Simulation summary

* a single Cu adatom on Mo(110) with Cu in a quarter of its top layer: transition-state theory on RPBE with r2SCAN+rVV10's prefactor (remark: not checked against measurements; the added element's arrangement is assumed; the prefactor is assumed, and may be tenfold off) rate per path of exchange with a surface atom (25 °C) 0.027 s⁻¹, rate per path of exchange with a surface atom (100 °C) 18 s⁻¹, rate per path of exchange with a surface atom (250 °C) 28000 s⁻¹, rate per path of exchange with a surface atom (400 °C) 1.7e+06 s⁻¹
* the gas-phase ion-pair formation e⁻ + Al(tBu)2 → Al(tBu)⁺ + tBu⁻ + e⁻: CCSD(T)//ωB97X-D3(BJ) (remark: not checked against measurements) thermochemical threshold energy at 0 K 8.49 eV
* sapphire (Al2O3), iridium dopant on an aluminum site, net spin 1 μB at charge -3 and 0 μB at charge -4: HISS (remark: one charge is never the lowest (negative U); an unsure charge correction; such values missed their lab check) relaxation energy (charge -3, from the geometry of charge -4) 2.07 eV, relaxation energy (charge -4, from the geometry of charge -3) 1.97 eV
* cyclo[CCH2CH2CHCCHCH2CH]_ads → cyclo[CCCH2CH2CCHCH2CH]_ads + H_ads at the iridium (111) surface: r2SCAN+rVV10//rev-vdW-DF2 (remark: not checked against measurements) reaction energy (each species adsorbed separately) -0.42 eV
* breakdown of CHNC already adsorbed on ruthenium (0001) into CH* and CN*: rev-vdW-DF2 (remark: this method missed its lab check) activation barrier from the adsorbed reactant 0.49 eV
* the third transition state in the aqueous cleavage of the Si-N bond of Si(OSiH3)3-NHSiH3 (a cluster model of silicon oxynitride) by F⁻, 3 further explicit waters, etchant at 1 mol/L, associative path; at this point: Si-F forms: B3LYP-D4/C-PCM Si-N distance (bond to the leaving group) 2.005 Å, magnitude of the imaginary frequency 110 cm-1, Si-F distance (forming bond) 2.561 Å, angle between the forming bond and the bond to the leaving group 76 degrees
* β-Si3N4(0001) with 6.0 OH/nm² and 6.0 NH/nm², methoxo(methyl)bis(methylcyclopentadienyl)hafnium adsorbed, 1.50 nm² cell: ωB97M-V//r2SCAN+rVV10 (remark: not checked against measurements; the slab has a lower form) molecular adsorption energy (negative if bound) -1.19 eV
* SiMe3Cl adsorbed on Si0.5Ge0.5(100)-(2×1), with one Cl on each dimer atom, coverage 0.82 per nm², intact: HSE06-D3//r2SCAN+rVV10 (remark: not checked against measurements; one random arrangement of the alloy) adsorption energy (negative if bound) -0.36 eV
* a-HfO2 (6.7 OH/nm²), reaction [C6H6N]* + Ru(tmm)(CO)3 → [C6H6N]Ru(tmm)(CO)2* + CO (Ru(tmm)(CO)3 = tricarbonyl(trimethylenemethane)ruthenium) at a full inhibitor layer of aniline (bound by aniline + OH* → C6H6N* + H2O; 4.2 per nm²), 1.19 nm² cell, gas at 10 Pa: transition-state theory on HSE06-D3(BJ)//r2SCAN+rVV10 (remark: not checked against measurements; from a constrained structure, not a true saddle; one patch of a glass that a learned potential made; with estimated vibrations) log10 of the rate constant of the reaction from the adsorbed state in s⁻¹ (250 °C) -30.9
* Si(110), with one H on each top Si atom, reaction SiH4 → SiH3* + H* (opening one of the surface's Si-Si bonds), 1.25 nm² cell, gas at 10 Pa: transition-state theory on optB88-vdW//r2SCAN+rVV10 (remark: r2SCAN+rVV10 missed its lab check on sticking probabilities; with estimated vibrations) log10 of the rate constant of the reaction from the adsorbed state in s⁻¹ (250 °C) -13.4
* a free-standing (111) film of 3 cation layers cut from polar orthorhombic (Pca21) ZrO2, polar axis c, with 1 × (F⁻ added on the positive face and O replaced by F on the negative face) per 46 Å² cell: r2SCAN+rVV10 (remark: not checked against measurements) mean cation Bader charge in cation layer 1 (counted from the polarization's positive face) 2.67 e, mean cation Bader charge in cation layer 2 (counted from the polarization's positive face) 2.68 e, mean cation Bader charge in cation layer 3 (counted from the polarization's positive face) 2.67 e
* TiCpCl3 adsorbed on Al-terminated Al3Ti(110): rev-vdW-DF2 zero-point energy change on adsorption -0.01 eV, net Bader charge on the adsorbate -0.86 e, work function change on adsorption (one adsorbate per 1.4 nm²) -0.53 eV, highest harmonic wavenumber of the adsorbate 3161 cm-1
* Ga2O3 in the amorphous state, nearest metal to an H on metal at an O vacancy holding two H (charge +2): r2SCAN ΔSCF (remark: not checked against measurements; a learned potential made the glass; without the cell's charged background, about 0.2 eV higher per unit of positive charge) core-level Ga 2p binding-energy shift (relative to its element's mean in the defect-free film, mean over 4 sites where that is Ga) 0.34 eV, core-level Ga 2p binding-energy shift (relative to its element's mean in the defect-free film, lowest of 4 sites where that is Ga) -0.01 eV, core-level Ga 2p binding-energy shift (relative to its element's mean in the defect-free film, highest of 4 sites where that is Ga) 0.61 eV
* rutile GeO2, tantalum interstitial defect: r²SCAN Bader charge of the Ta atom (defect charge +5) 2.96 e, Bader charge of the Ta atom (defect charge +3) 2.63 e, Bader charge of the Ta atom (defect charge +1) 2.42 e
* single Li atom on freestanding 1T-HfS2 monolayer with two S vacancies at nearest sites on opposite faces, where it lands: r2SCAN+rVV10 Bader charge of Li 0.91 e, Hirshfeld moment of Li 0.01 μB, net spin moment 1 μB, shortest Li-S distance 2.36 Å
* Nb_Ru in RuAl(100) (Al-terminated, site depth 4.3 Å): BEEF-vdW on rescaled rev-vdW-DF2 geometries (remark: the same calculation in rev-vdW-DF2 missed its lab check on pure metals) substitution energy (Nb taken from solid Nb, Ru returned to solid Ru) 0.53 eV